Crystal  Case  Theory  Result
the reactant complex of the gas-phase abstraction Ru(cymene)(chd) + CH3 → Ru(cyclo[C(CH(CH3)2)CHCHC(CH2)CHCH])(chd) + CH4  doublet; chd: 1,3-cyclohexadiene, cymene: p-cymene  ωB97X-D3(BJ)  interatomic distance R(C-H) for the bond cleaved during the reaction 1.10 angstrom; C-H Mayer bond order (bond broken by the reaction) 0.95; C–H distance (bond formed in the reaction) 2.80 angstrom; carbon-hydrogen bond order from Mayer analysis for the bond that the reaction forms 0.02
transition state of the gas-phase abstraction Cu(Me-amd) + O → Cu(CH3NC(CH2)NCH3) + OH  triplet path; Me-amd: N,N'-dimethylacetamidinate  ωB97X-D3(BJ)  breaking C–H bond length 1.34 angstrom; bond order (Mayer) of the C–H bond undergoing cleavage 0.51; O-H distance (forming bond) 1.21 angstrom; forming-bond O-H Mayer BO 0.47
reactant complex of the gas-phase abstraction Nb((CH3)3CN)(N(CH3)2)3 + OH → Nb((CH3)3CN)(CH3NCH2)(N(CH3)2)2 + H2O  doublet state  ωB97X-D3(BJ)  interatomic distance R(C-H) for the bond cleaved during the reaction 1.10 angstrom; C-H Mayer bond order (bond broken by the reaction) 0.95; O–H distance (bond formed in the reaction) 2.26 angstrom; oxygen-hydrogen bond order from Mayer analysis for the bond that the reaction forms 0.00
reactant complex of the gas-phase abstraction Pt(MeCp)(CH3)3 + Br → Pt(MeCp)(CH2)(CH3)2 + HBr  doublet state  ωB97X-D3(BJ)  interatomic distance R(C-H) for the bond cleaved during the reaction 1.10 angstrom; C-H Mayer bond order (bond broken by the reaction) 0.95; Br–H distance (bond formed in the reaction) 2.99 angstrom; bromine-hydrogen bond order from Mayer analysis for the bond that the reaction forms 0.00
gas-phase abstraction Ru(Me-amd)2(CO)2 + OH → Ru(CH3NC(CH3)NCH2)(Me-amd)(CO)2 + H2O  Me-amd: N,N'-dimethylacetamidinate  ωB97X-D3(BJ)  reacting C-H bond length in reactant 1 1.10 angstrom; first-reactant Mayer bond order for the C–H bond that undergoes reaction 0.96; first reactant's Hirshfeld charge on ruthenium 0.42 e; net atomic charge on the first reactant's reaction-site C from Hirshfeld population analysis -0.07 e
the reactant complex of the gas-phase abstraction Ga(C2H5)3 + CH3 → Ga(C2H4)(C2H5)2 + CH4  doublet  ωB97X-D3(BJ)  interatomic distance R(C-H) for the bond cleaved during the reaction 1.10 angstrom; C-H Mayer bond order (bond broken by the reaction) 0.97; C–H distance (bond formed in the reaction) 3.30 angstrom; carbon-hydrogen bond order from Mayer analysis for the bond that the reaction forms 0.00
gas-phase abstraction from Nb(CH3)3Cl2 by NH2 to form Nb(CH2)(CH3)2Cl2 and NH3  -  ωB97X-D3(BJ)  reacting C-H bond length in reactant 1 1.10 angstrom; first-reactant Mayer bond order for the C–H bond that undergoes reaction 0.92; first reactant's Hirshfeld charge on niobium 0.79 e; net atomic charge on the first reactant's reaction-site C from Hirshfeld population analysis -0.28 e
the transition state of the gas-phase abstraction Ni(Me-amd)2 + OH → Ni(CH3NC(CH2)NCH3)(Me-amd) + H2O  doublet path; Me-amd: N,N'-dimethylacetamidinate  ωB97X-D3(BJ)  breaking C–H bond length 1.46 angstrom; bond order (Mayer) of the C–H bond undergoing cleavage 0.51; O-H distance (forming bond) 1.24 angstrom; forming-bond O-H Mayer BO 0.46